| compound | space group | system | method | total spin magnetic moment of the cell [Bohr magnetons] | maximum spin magnetic moment on a single atom [Bohr magnetons] |
|---|---|---|---|---|---|
| Mg4P6N12S | I-43m | Sb substituting for Mg, 1 in 8 | r2SCAN+rVV10 | 1 | 0.273 |